Computed values

According to EAM (force field), ZrTiAg (space group P4/mmm, No. 123) has a bulk modulus B0 of 105 GPa.
At the HSE06+D3(BJ) level, InGa3Te2Se2 (space group R3m) shows a bulk modulus B0 of 33 GPa.